DFT results

compound & symmetry & case & method & remark & surface formation energy [J/m²] \\
\hline
Ag1 Pd2 Zn6(10-10) & P-62m & 6.4 Å film & PBEsol & - & 1.32 \\
Cu2 Ti1(10-10) & P6/mmm & 14.5 Å film & r2SCAN+D3(BJ)-ATM & - & 2.59 \\
PdAu4Ag3 & I4/mmm & (100) surface, 8.1 Å film & r2SCAN+SOC & doubtful: it includes the strain energy of another functional's geometry & 1.16 \\
ordered Cs0.5K0.5PtO2(010) & Amm2 & 5.1 Å film & r2SCAN & - & 0.13 \\
Bi5 Se8(001) & F-43m & 11.9 Å film & r2SCAN+D4+SOC & doubtful: it includes the strain energy of another functional's geometry & 0.22 \\
Al1 Mn1 Pt1 Rh1(110) & F-43m & 8.6 Å film & PET-OMat-S (machine-learned potential) & - & 1.55 \\
As2 In3 Sb1(110) & Cmc2_1 & 13.0 Å film & LDA & doubtful: it includes the strain energy of another functional's geometry & 0.51 \\
Ce1 Cu2 Li1 P2(11-20) & P-3m1 & 4.0 Å film & optPBE-vdW & doubtful: it includes the strain energy of another functional's geometry & 1.11 \\
TaIrGe & F-43m & (110) surface, 8.4 Å film & PBEsol & - & 2.61 \\
BiSeI & Pnma & (010) surface, 8.5 Å film & r2SCAN+D3(BJ) & doubtful: it includes the strain energy of another functional's geometry & 0.36 \\
MnAu4Ag & P4/mmm & (101) surface, 12.5 Å film & PBEsol & not the ground state & 1.44 \\
yttrium orthoaluminate perovskite(001) & - & 7.7 Å film & MACE-MPA-0 (machine-learned potential) & - & 1.33 \\
RhCoCuAl3 & Amm2 & (010) surface, 4.1 Å film & PET-OMat-S (machine-learned potential) & - & 1.53 \\
SrIrZn2 & R-3m & (11-20) surface, 4.3 Å film & r2SCAN & - & 0.94 \\
Ti3Ag & P4/nmm & (100) surface, 7.2 Å film & r2SCAN & doubtful: the cells may differ in a second way, such as a distortion that only some of them made, so their differences needn't come from the stated change & 1.89 \\
Cd1 Pb2 S3(100) & Imm2 & 10.6 Å film & SCAN+rVV10 & doubtful: it includes the strain energy of another functional's geometry & 0.60 \\
Sb2 Sn1 Sr2(100) & P4/mbm & 8.2 Å film & MS-B86bl & doubtful: it includes the strain energy of another functional's geometry & 0.47 \\
Pt4Au5 & I4/mmm & (110) surface, 18.1 Å film & r2SCAN & - & 1.75 \\
Ga2 Pd1 Ru1(110) & P4/mmm & 4.3 Å film & mBEEF & doubtful: it includes the strain energy of another functional's geometry & 1.53 \\
Na2Li2HfO4 & C2/m & (001) surface, 18.4 Å film & r2SCAN & - & 0.52 \\
YRhSb & F-43m & (110) surface, 11.4 Å film & AM05 & doubtful: it includes the strain energy of another functional's geometry & 1.19 \\
In1 Ni4 Sn6(100) & I-42m & 10.1 Å film & LDA & doubtful: it includes the strain energy of another functional's geometry & 0.92 \\
Ta6Ru5Rh & C2/m & (100) surface, 12.5 Å film & PBEsol & - & 3.11 \\
Mg2Cd3Se2Te3 & Cm & (010) surface, 8.9 Å film & PBEsol+D3(BJ) & doubtful: it includes the strain energy of another functional's geometry & 0.53 \\
LaIrNi2 & R3m & (11-20) surface, 4.2 Å film & rMS-RPBEl & doubtful: it includes the strain energy of another functional's geometry & 1.66 \\
ordered Ba0.75Sr0.25(001) & Cmcm & 3.4 Å film & r2SCAN+SOC & doubtful: it includes the strain energy of another functional's geometry & 0.38 \\
O6 Pb1 Ra1 Te1(11-20) & P312 & 8.3 Å film & HSE06 & - & 0.89 \\
Sc1 Ti3(001) & Pmmn & 15.7 Å film & GAM & doubtful: it includes the strain energy of another functional's geometry & 2.07 \\
N1 Sc2(11-20) & P6_3mc & 4.8 Å film & PBEsol & doubtful: the cells may differ in a second way, such as a distortion that only some of them made, so their differences needn't come from the stated change & 1.82 \\
SnPo & F-43m & (110) surface, 12.7 Å film & PBEsol & doubtful: the cells may differ in a second way, such as a distortion that only some of them made, so their differences needn't come from the stated change & 0.05 \\
LuBiO3 & R3c & (11-20) surface, 8.8 Å film & r2SCAN+D4 & - & 1.24 \\
UOS & P4/nmm & (100) surface, 9.4 Å film & MACE-MPA-0 (machine-learned potential) & - & 0.89 \\